Simulation summary

With r2SCAN meta-GGA, we obtain for orthorhombic CaMgHf₂O₆ (Pmc2₁) an enthalpy of formation of -3.49 eV atom⁻¹.